DFT results

formula & symmetry & case & theory & remark & substitution energy [eV] \\
\hline
orthorhombic CoB & #62 & Fe-for-Co substitution ($\mathrm{Fe_{Co}}$), 1 in 16 & DFT (PBEsol) & - & 0.20 \\
InGa3TeSe3 & P3m1 & P substituting for Te, under -0.75% of biaxial strain in the (0001) plane (on the ordered crystal's own axes), 1 in 4 & r²SCAN+D3(BJ)-ATM & doubtful & 0.88 \\
monoclinic TaS$_{3}$ & #11 & P-for-S substitution ($\mathrm{P_{S}}$) (site 6 of 9), 1 in 36 & PBE+D3(BJ) & - & 0.94 \\
trigonal Pd$_{3}$P$_{2}$S$_{8}$ & #164 & Sn-for-P substitution ($\mathrm{Sn_{P}}$), 1 in 4 & DFT (PBE) & doubtful: it includes the strain energy of another functional's geometry & 1.39 \\
Pb3CdTe4 & R-3m & In substituting for Cd, 1 in 4 & PET-OMat-S (machine-learned potential) & - & 0.02 \\
trigonal Si$_{3}$CGe$_{2}$ & #156 & P-for-C substitution ($\mathrm{P_{C}}$), under +2.25% of biaxial strain in the (0001) plane (on the ordered crystal's own axes), 1 in 4 & PW91 & doubtful: it includes the strain energy of another functional's geometry & -2.43 \\
hexagonal ScCd$_{3}$ & #194 & Lu-for-Sc substitution ($\mathrm{Lu_{Sc}}$), 1 in 6 & DFT (PBE) & - & 0.02 \\
cubic PbNbO$_{3}$ & #221 & Al-for-Pb substitution ($\mathrm{Al_{Pb}}$), 1 in 8 & SevenNet-l3i5 (machine-learned potential) & - & 0.93 \\
monoclinic CuGaSSe & #9 & I-for-S substitution ($\mathrm{I_{S}}$), under +0.75% of biaxial strain in the (001) plane ({001} on the underlying tetragonal axes), 1 in 8 & DFT (PBE) & - & 1.88 \\
Ba2BiTaO6 & R-3 & Si substituting for Bi, 1 in 4 & PET-OMat-S (machine-learned potential) & - & -2.03 \\
trigonal HfSnSe$_{4}$ & #164 & Cl-for-Se substitution ($\mathrm{Cl_{Se}}$) (next to 3 Hf), 1 in 16 & PBE+D3(BJ) & - & -0.55 \\
tausonite (SrTiO$_{3}$) & - & Zr-for-Ti substitution ($\mathrm{Zr_{Ti}}$), 1 in 7 & rev-vdW-DF2 & doubtful: it includes the strain energy of another functional's geometry & -0.35 \\
tetragonal Co$_{2}$ZrSi$_{2}$ & #139 & Al-for-Si substitution ($\mathrm{Al_{Si}}$), 1 in 10 & PET-MAD-S 1.6 (machine-learned potential) & - & 1.11 \\
monoclinic Mg$_{5}$Zn & #10 & Ag-for-Zn substitution ($\mathrm{Ag_{Zn}}$), 1 in 4 & DFT (PBEsol) & - & -0.33 \\
tetragonal RuCuAl$_{2}$ & #123 & Sn-for-Al substitution ($\mathrm{Sn_{Al}}$), 1 in 16 & PET-MAD-S 1.6 (machine-learned potential) & - & 1.66 \\
rhombohedral NaLiNb$_{2}$O$_{6}$ & #146 & F-for-O substitution ($\mathrm{F_{O}}$) (3-fold site), 1 in 24 & r2SCAN meta-GGA & doubtful: it includes the strain energy of another functional's geometry & 0.12 \\
triclinic SiGe & #1 & As-for-Ge substitution ($\mathrm{As_{Ge}}$) (site 6 of 6), 1 in 24 & DFT (PBE) & - & 0.40 \\
hexagonal NaAg$_{2}$ & #191 & Cu-for-Ag substitution ($\mathrm{Cu_{Ag}}$), 1 in 18 & r2SCAN meta-GGA & - & 0.56 \\
trigonal Hf$_{2}$TaNbN$_{4}$ & #156 & W-for-Ta substitution ($\mathrm{W_{Ta}}$), 1 in 4 & DFT (PBE) & - & 2.01 \\
W3GeSi5 & Fmm2 & Mo substituting for W (next to 1 Ge and 9 Si), 1 in 9 & DFT (PBEsol) & - & -0.50 \\
hexagonal AuAg$_{4}$In$_{3}$ & #187 & Mg-for-In substitution ($\mathrm{Mg_{In}}$) (next to 12 In), 1 in 12 & DFT (PBEsol) & doubtful & -0.48 \\
cubic Si$_{4}$GeC$_{3}$ & #215 & Al-for-Si substitution ($\mathrm{Al_{Si}}$), 1 in 16 & DFT (PBE) & - & 0.27 \\
vacancy-ordered double perovskite rubidium hexachloroplatinate & Fm$\bar{3}$m, no. 225 & point defect Ba$_{\mathrm{Rb}}$, 1 in 8 & DFT (PBEsol) & doubtful & -2.28 \\
monoclinic Ta$_{2}$W$_{2}$GeSi$_{7}$ & #8 & Al-for-Ge substitution ($\mathrm{Al_{Ge}}$), 1 in 4 & r²SCAN+D3(BJ)-ATM & doubtful: it includes the strain energy of another functional's geometry & -0.07 \\